Simulation summary

When the (C_Ge + Ga_Ge) complex in Ge (at the measured lattice, charge -1, C3v symmetry, local vibrational mode: the 2nd highest of 2) is calculated with r2SCAN, the isotope shift of the harmonic wavenumber (¹³C in place of ¹²C at the defect's C) is -19.3 cm-1.
We ran r2SCAN on the (B_Ga + O_N) complex in gallium nitride GaN (charge +1, Cs symmetry, local vibrational mode: the 4th highest of 10, in a phonon gap) (remark: its lab check passed, but had no case like this) and found that its isotope shift of the harmonic wavenumber (¹⁸O in place of ¹⁶O at the defect's O) is -16.3 cm-1.
When the (V_P + H_i) complex in indium phosphide InP (charge +2, C3v symmetry, local vibrational mode: the highest of 2, mainly a stretch of In-H) is calculated with r2SCAN, the isotope shift of the harmonic wavenumber (D in place of the defect's H) is -392.7 cm-1 and the harmonic H/D wavenumber ratio (D in place of the defect's H) is 1.408.